Computed values

[HSE06@PBE] Ca2BiTaO6 in I4/m: computed lowest direct band-gap energy E_dir = 3.744 eV